First-principles data

- (001) CrSi surface (P4/nmm), film thickness 10.3 Å: SCAN+rVV10 WF 4.0 eV; vs lab value: CrSi (P213): work function 3.47 eV (298 K)
- (100) CoPt8 surface (I4/mmm), film thickness 4.1 Å: DFT-PBEsol WF 5.3 eV
- (100) Rh4Zn3Sb surface (I4/mmm), film thickness 6.5 Å: DFT (LDA) WF 4.7 eV
- (101) Ti5Se4 surface (I4/m), film thickness 9.7 Å: DFT-PBEsol WF 3.5 eV
- Ti5Rh4Pt (P4/mmm), (110) surface, 8.2 Å film: HISS WF 4.3 eV
- (100) Mn2Hg5 surface (P4/mbm), film thickness 9.7 Å: r2SCAN+rVV10 WF 4.1 eV
- (100) CaPd2In7 surface (I4/mmm), film thickness 9.2 Å: DFT-PBEsol WF 4.1 eV
- (100) Ti2CoIn surface (C2/m), film thickness 12.3 Å: WC WF 2.5 eV
- (101) BaAl2Si2 surface (I4/mmm), film thickness 16.0 Å: SOGGA WF 4.2 eV
- (100) Ni4InSn6 surface (I-42m), film thickness 10.1 Å: DFT (LDA) WF 4.6 eV
- (11-20) BaIrNiZn surface (R3m), film thickness 4.3 Å: DFT-PBEsol WF 3.7 eV
- (001) NiAu8 surface (I4/mmm), film thickness 8.0 Å: mBEEF WF 5.2 eV